DFT results

gas-phase reaction Sb(NEt2)3 + H2O → Sb(NEt2)2(OH) + HNEt2 | PBE0-D3(BJ) | absolute value of the TS imaginary frequency: 887 cm^-1 | d(O-H) of the breaking bond in the transition state: 1.277 Å | d(Sb-N) of the breaking bond in the transition state: 2.210 Å | forming N-H bond length in the transition state: 1.213 Å | forming Sb-O bond length in the transition state: 2.520 Å
gas-phase reaction Ga(OtBu)3 + H2S → Ga(OtBu)2(SH) + tBuOH | PBE0-D3(BJ) | absolute value of the TS imaginary frequency: 522 cm^-1 | d(S-H) of the breaking bond in the transition state: 1.483 Å | d(Ga-O) of the breaking bond in the transition state: 1.872 Å | forming O-H bond length in the transition state: 1.465 Å | forming Ga-S bond length in the transition state: 2.492 Å
gas-phase reaction ZnH(OEt) → Zn + EtOH | PBE0-D3(BJ) | absolute value of the TS imaginary frequency: 1093 cm^-1 | d(Zn-H) of the breaking bond in the transition state: 1.613 Å | d(Zn-O) of the breaking bond in the transition state: 1.932 Å | forming O-H bond length in the transition state: 1.667 Å
the gas-phase reaction TaH(NMe2)4 → Ta(NMe2)3 + HNMe2 | PBE0-D3(BJ) | absolute value of the TS imaginary frequency: 856 cm^-1 | d(Ta-H) of the breaking bond in the transition state: 1.948 Å | d(Ta-N) of the breaking bond in the transition state: 2.160 Å | forming N-H bond length in the transition state: 1.219 Å
gas-phase reaction WMe6 + NH3 → WMe5(NH2) + CH4 | PBE0-D3(BJ) | absolute value of the TS imaginary frequency: 1343 cm^-1 | d(N-H) of the breaking bond in the transition state: 1.363 Å | d(W-C) of the breaking bond in the transition state: 2.519 Å | forming C-H bond length in the transition state: 1.339 Å | forming W-N bond length in the transition state: 2.168 Å
the gas-phase reaction PEt3 + H2O → PEt2(OH) + C2H6 | PBE0-D3(BJ) | absolute value of the TS imaginary frequency: 1277 cm^-1 | d(O-H) of the breaking bond in the transition state: 1.348 Å | d(P-C) of the breaking bond in the transition state: 2.419 Å | forming C-H bond length in the transition state: 1.279 Å | forming P-O bond length in the transition state: 2.106 Å
gas-phase reaction AsH2(SH) → AsH + H2S | PBE0-D3(BJ) | absolute value of the TS imaginary frequency: 583 cm^-1 | d(As-H) of the breaking bond in the transition state: 2.123 Å | d(As-S) of the breaking bond in the transition state: 2.435 Å | forming S-H bond length in the transition state: 1.397 Å
gas-phase reaction Pd(hfac)2 + HF → PdF(hfac) + Hhfac, hfac: hexafluoroacetylacetonato | PBE0-D3(BJ) | absolute value of the TS imaginary frequency: 131 cm^-1 | d(F-H) of the breaking bond in the transition state: 0.958 Å | d(Pd-O) of the breaking bond in the transition state: 2.512 Å | forming O-H bond length in the transition state: 1.567 Å | forming Pd-F bond length in the transition state: 2.322 Å
gas-phase reaction NbCl5 + HF → NbFCl4 + HCl | PBE0-D3(BJ) | absolute value of the TS imaginary frequency: 623 cm^-1 | d(F-H) of the breaking bond in the transition state: 1.203 Å | d(Nb-Cl) of the breaking bond in the transition state: 2.642 Å | forming Cl-H bond length in the transition state: 1.502 Å | forming Nb-F bond length in the transition state: 2.081 Å
gas-phase reaction Ga(OiPr) → Ga(OH) + propene | PBE0-D3(BJ) | absolute value of the TS imaginary frequency: 1940 cm^-1 | d(C-H) of the breaking bond in the transition state: 1.351 Å | d(O-C) of the breaking bond in the transition state: 1.948 Å | forming O-H bond length in the transition state: 1.300 Å
the gas-phase reaction AlH2(iPr-amd) → AlH(CH3CH(CH3)NC(CH2)NCH(CH3)CH3) + H2, iPr-amd: N,N'-diisopropylacetamidinate | PBE0-D3(BJ) | transition-state imaginary frequency, given as a positive number: 560 cm^-1 | C–H distance in the transition state, breaking bond: 1.692 Å | Al–H distance in the transition state, breaking bond: 1.963 Å | forming H–H bond length in the transition state: 0.931 Å
the gas-phase reaction SeH(NHtBu) → Se + tBuNH2 | PBE0-D3(BJ) | absolute value of the TS imaginary frequency: 1526 cm^-1 | d(Se-H) of the breaking bond in the transition state: 1.573 Å | d(Se-N) of the breaking bond in the transition state: 1.997 Å | forming N-H bond length in the transition state: 1.410 Å
the gas-phase reaction SiH3N(C(CH3)(NCH(CH3)2))(CH(CH3)2) → SiHN(C(CH3)(NCH(CH3)2))(CH(CH3)2) + H2 | PBE0-D3(BJ) | transition-state imaginary frequency, given as a positive number: 1226 cm^-1 | shortest Si-H distance in the transition state (breaking bond): 1.521 Å | longest Si-H distance in the transition state (breaking bond): 1.788 Å | forming H–H bond length in the transition state: 1.191 Å
gas-phase reaction BiH2(vinyl) → BiH3 + C2H2 | ωB97M-V | absolute value of the TS imaginary frequency: 1164 cm^-1 | d(C-H) of the breaking bond in the transition state: 1.382 Å | d(Bi-C) of the breaking bond in the transition state: 2.898 Å | forming Bi-H bond length in the transition state: 2.009 Å
gas-phase reaction ZrI4 + NH3 → ZrI3(NH2) + HI | PBE0-D3(BJ) | absolute value of the TS imaginary frequency: 418 cm^-1 | d(N-H) of the breaking bond in the transition state: 1.516 Å | d(Zr-I) of the breaking bond in the transition state: 3.950 Å | forming I-H bond length in the transition state: 1.765 Å | forming Zr-N bond length in the transition state: 2.066 Å
gas-phase reaction SiMe3(OMe) + NH3 → SiMe3(NH2) + MeOH | PBE0-D3(BJ) | absolute value of the TS imaginary frequency: 654 cm^-1 | d(N-H) of the breaking bond in the transition state: 1.163 Å | d(Si-O) of the breaking bond in the transition state: 2.147 Å | forming O-H bond length in the transition state: 1.314 Å | forming Si-N bond length in the transition state: 1.893 Å
gas-phase reaction SiPh(OMe)3 + H2O → Si(OH)(OMe)3 + C6H6 | PBE0-D3(BJ) | absolute value of the TS imaginary frequency: 1212 cm^-1 | d(O-H) of the breaking bond in the transition state: 1.262 Å | d(Si-C) of the breaking bond in the transition state: 2.128 Å | forming C-H bond length in the transition state: 1.330 Å | forming Si-O bond length in the transition state: 1.876 Å
gas-phase reaction BH2(NHMe) → BH + MeNH2 | PBE0-D3(BJ) | absolute value of the TS imaginary frequency: 1412 cm^-1 | d(B-H) of the breaking bond in the transition state: 1.469 Å | d(B-N) of the breaking bond in the transition state: 1.510 Å | forming N-H bond length in the transition state: 1.172 Å
the gas-phase reaction SiH2(NHtBu)2 + H2O → SiH(NHtBu)2(OH) + H2 | PBE0-D3(BJ) | absolute value of the TS imaginary frequency: 1074 cm^-1 | d(O-H) of the breaking bond in the transition state: 1.133 Å | d(Si-H) of the breaking bond in the transition state: 1.774 Å | forming H-H bond length in the transition state: 1.140 Å | forming Si-O bond length in the transition state: 1.880 Å
gas-phase reaction Ge(nPr)Cl3 → GeHCl3 + propene | PBE0-D3(BJ) | absolute value of the TS imaginary frequency: 752 cm^-1 | d(C-H) of the breaking bond in the transition state: 1.850 Å | d(Ge-C) of the breaking bond in the transition state: 2.040 Å | forming Ge-H bond length in the transition state: 1.625 Å
gas-phase reaction VCl4 + HF → VFCl3 + HCl | PBE0-D3(BJ) | absolute value of the TS imaginary frequency: 489 cm^-1 | d(F-H) of the breaking bond in the transition state: 1.162 Å | d(V-Cl) of the breaking bond in the transition state: 2.493 Å | forming Cl-H bond length in the transition state: 1.519 Å | forming V-F bond length in the transition state: 1.943 Å
gas-phase reaction SiPh(OMe)3 + NH3 → SiPh(NH2)(OMe)2 + MeOH | PBE0-D3(BJ) | absolute value of the TS imaginary frequency: 1114 cm^-1 | d(N-H) of the breaking bond in the transition state: 1.275 Å | d(Si-O) of the breaking bond in the transition state: 1.949 Å | forming O-H bond length in the transition state: 1.197 Å | forming Si-N bond length in the transition state: 1.875 Å
the gas-phase reaction ZnH(OSiMe3) → Zn + SiMe3(OH) | PBE0-D3(BJ) | absolute value of the TS imaginary frequency: 1183 cm^-1 | d(Zn-H) of the breaking bond in the transition state: 1.600 Å | d(Zn-O) of the breaking bond in the transition state: 1.933 Å | forming O-H bond length in the transition state: 1.647 Å
the gas-phase reaction MoOCl4 + HF → MoOFCl3 + HCl | PBE0-D3(BJ) | absolute value of the TS imaginary frequency: 514 cm^-1 | d(F-H) of the breaking bond in the transition state: 1.158 Å | d(Mo-Cl) of the breaking bond in the transition state: 2.721 Å | forming Cl-H bond length in the transition state: 1.542 Å | forming Mo-F bond length in the transition state: 2.110 Å
gas-phase reaction Y(OMe)3 + NH3 → Y(NH2)(OMe)2 + MeOH | ωB97M-V | absolute value of the TS imaginary frequency: 464 cm^-1 | d(N-H) of the breaking bond in the transition state: 1.486 Å | d(Y-O) of the breaking bond in the transition state: 2.285 Å | forming O-H bond length in the transition state: 1.101 Å | forming Y-N bond length in the transition state: 2.323 Å
the gas-phase reaction Al(CH3CH(CH3)O)Cl2 → Al(CH3)Cl2 + CH3CHO | PBE0-D3(BJ) | transition-state imaginary frequency, given as a positive number: 296 cm^-1 | TS bond distance of the cleaving C–C bond: 2.279 Å | Al–O distance in the transition state, breaking bond: 1.821 Å | Al-C bond length in the transition state (forming bond): 2.046 Å
the gas-phase reaction MoEt6 → MoHEt5 + C2H4 | PBE0-D3(BJ) | absolute value of the TS imaginary frequency: 85 cm^-1 | d(C-H) of the breaking bond in the transition state: 2.303 Å | d(Mo-C) of the breaking bond in the transition state: 3.015 Å | forming Mo-H bond length in the transition state: 1.641 Å
gas-phase reaction VO(OtBu)3 → VO(OH)(OtBu)2 + Me2C=CH2 | PBE0-D3(BJ) | absolute value of the TS imaginary frequency: 640 cm^-1 | d(C-H) of the breaking bond in the transition state: 1.167 Å | d(O-C) of the breaking bond in the transition state: 2.542 Å | forming O-H bond length in the transition state: 1.642 Å
the gas-phase reaction Mn(MeCp)(CO)3 + H2O → Mn(OH)(CO)3 + MeCpH | PBE0-D3(BJ) | absolute value of the TS imaginary frequency: 772 cm^-1 | d(O-H) of the breaking bond in the transition state: 1.378 Å | d(Mn-C) of the breaking bond in the transition state: 3.229 Å | forming C-H bond length in the transition state: 1.250 Å | forming Mn-O bond length in the transition state: 1.926 Å
the gas-phase reaction SeH2 + NH3 → SeH(NH2) + H2 | PBE0-D3(BJ) | absolute value of the TS imaginary frequency: 1159 cm^-1 | d(N-H) of the breaking bond in the transition state: 1.138 Å | d(Se-H) of the breaking bond in the transition state: 2.032 Å | forming H-H bond length in the transition state: 1.263 Å | forming Se-N bond length in the transition state: 1.953 Å
gas-phase reaction POCl3 + HF → POFCl2 + HCl | PBE0-D3(BJ) | absolute value of the TS imaginary frequency: 468 cm^-1 | d(F-H) of the breaking bond in the transition state: 1.072 Å | d(P-Cl) of the breaking bond in the transition state: 2.443 Å | forming Cl-H bond length in the transition state: 1.606 Å | forming P-F bond length in the transition state: 1.953 Å
gas-phase reaction MoHF3 → MoF2 + HF | PBE0-D3(BJ) | absolute value of the TS imaginary frequency: 344 cm^-1 | d(Mo-H) of the breaking bond in the transition state: 2.090 Å | d(Mo-F) of the breaking bond in the transition state: 2.211 Å | forming F-H bond length in the transition state: 0.998 Å